With r2SCAN, we obtain for Nd3IrO7 (No. 14) an electrons per atom (filled shells, Nd 5d) of 1.2, a band centre from the valence band top (filled shells, Nd 5d) of -3.09 eV, an electrons per atom (filled shells, Ir 5d) of 6.4, a band centre from the valence band top (filled shells, Ir 5d) of -4.15 eV, an electrons per atom (filled shells, O 2p) of 4.9 and a band centre from the valence band top (filled shells, O 2p) of -2.85 eV. Calculations on TiAu6Al2 (No. 69) with r2SCAN yield a wavelength (dip in reflectance) of 410 nm and a reflectance (dip in reflectance) of 51 %.